Simulation summary

Q: What does GFN1-xTB (tight binding) give for Pt8Cu (I4/mmm)?
A: The volume is 16.9 Å³/atom.